Calculated properties

Crystal; Symmetry; Case; Theory; Remark; Result
Zn2SbBr; P3m1, trigonal; -; rev-vdW-DF2; doubtful; average vF 3.873 10⁵ m/s
LaScNb2O8; C2, monoclinic; lattice parameters set to LaYNb2O8 values; DFT-PBEsol; -; CBM effective mass 1.46 m0
ordered Sn0.5Si4.5C; P3, trigonal; -; GLLB-SC; -; mh* (harmonic average over directions) 0.344 m0
SnZnO2; P4/nmm; -; DFT (LDA); -; formation energy from the elements -1.40 eV atom⁻¹
GaVC2; P3m1, trigonal; +3.6% equibiaxial strain in (0001); DFT (LDA); -; average DOS within approximately ±0.2 eV of the Fermi level 0.307 states/eV per atom
LaNi3Pb2; P6/mmm, hexagonal; lattice parameters set to LaRu3Pb2 values; DFT-PBE; doubtful; net magnetization 0.00 μB/atom
MgNb3; Pm-3m; -; DFT-PBE; -; average DOS within approximately ±0.2 eV of the Fermi level 1.348 states/eV per atom
Cd2Si2As3Cl3; Cm; -; revPBE; doubtful: it includes the strain energy of another functional's geometry; formation energy from the elements -0.38 eV atom⁻¹